## Mg2Ag(0 0 1) [I4/mmm], film thickness 15.1 Å
r2SCAN+D3(BJ) results
remark: doubtful: it includes the strain energy of another functional's geometry
surface energy γ: 1.00 J/m^2

## WMoSe3Te [C2/m], sheet, 2 layers
PBE+D3(BJ) results
theoretical energy band gap: 0.88 eV

## zinc-blende SiGe [F-43m], neutral Si vacancy, 54-atom cell
AM05 results
theoretical max. energy gap near EF: 0.213 eV
theoretical gap between the highest occupied and lowest unoccupied levels: 0.000 eV
observed: Si0.5Ge0.5 (alloy, amorphous): optical gap = 1.43 eV (film, hydrogenated a-Si,Ge:H, about 50 at.% Ge, magnetron sputtered, Tauc plot)

## NiSbS [P2_13], neutral antisite sulfur on the antimony sublattice, 24 atoms/cell
LAK results
electronic density of states near the Fermi level (within about 0.4 eV): 0.491 states/eV per atom

## SnGeSe2(1 1 0) [Cmc2_1], film thickness 4.2 Å
DFT (PBE) results
ionisation energy: 5.40 eV

## InGaAlSb3(1 0 0) [Imm2], film thickness 4.4 Å
DFT (PBE) results
remark: doubtful: it includes the strain energy of another functional's geometry
surface energy γ: 0.35 J/m^2

## TiAu3 [I4/mmm]
revPBE results
remark: doubtful: it includes the strain energy of another functional's geometry
formation energy: -0.29 eV per atom

## WMo3Se4S2Te2 [Pm]
PBE+D3(BJ) results
mean Se–neighbor distance (3 nearest neighbors): 2.535 Å
mean S–neighbor distance (3 nearest neighbors): 2.408 Å